When Al4B2N2As3P [P1] (pressure: 15 GPa) is calculated with WC, the mean atomic volume is 13.4 Å³/atom.
We ran PET-OMat-S (machine-learned potential) on In2S2Te [Immm] and found that its mean atomic volume is 28.3 Å³/atom.